With WC, we obtain for MgCu4Sn in F-43m a density of states N(E) averaged over approximately E_F ± 0.4 eV of 0.211 states/eV per atom. With DFT-PBEsol, we obtain for a neutral Mg-on-Sc antisite in MgY2ScC in P4/mmm (40-atom cell) a density of states N(E) averaged over approximately E_F ± 0.4 eV of 0.903 states/eV per atom.